Formula & Space group & System & Theory & Remark & Result \\
\hline
Bi6 O8 S1 & R-3, rhombohedral & external pressure of 10 GPa & r²SCAN0 & - & calculated minimum direct band gap 3.717 eV \\
Ba1 Ir1 Sr1 Zn6 & P3m1, trigonal & - & HSE06 & - & calculated VBM–CBM gap 0.00 eV \\
Re1 S8 W3 & P-6m2, hexagonal & biaxially strained by +1.5% in the (0001) plane & r²SCAN+D3(BJ) & - & a-axis length 3.227 Å; length of lattice vector c 24.43 Å; density ρ 7.492 g/cc; average nearest-neighbour interatomic distance 2.409 Å; d$_{min}$(S–first shell) 2.379 Å; largest S–ligand distance in the first coordination shell 2.419 Å \\
Hf4 N6 Nb1 Ti1 & P3m1, trigonal & - & r2SCAN & - & electronic density of states near the Fermi level (within about 0.4 eV) 0.323 states/eV per atom \\
Ce1 Cu2 Sn2 & I4/mmm, tetragonal & - & PBEsol & doubtful & electronic density of states near the Fermi level (within about 0.2 eV) 2.578 states/eV per atom \\
Al3 As5 B1 In1 & R3m, rhombohedral & - & r2SCAN & - & a-axis length 3.961 Å; length of lattice vector c 48.99 Å; density ρ 4.350 g/cc; average nearest-neighbour interatomic distance 2.369 Å \\
TlVF6 & R-3 & - & PBEsol & doubtful & hole effective mass m$_{h}$* harmonically averaged over directions 1.294 m₀ \\
Ni3 Zn1 & I4/mmm, tetragonal & at the lattice parameters of NbNi$_{3}$ & optB88-vdW & - & total magnetic moment per atom 0.26 μB per atom \\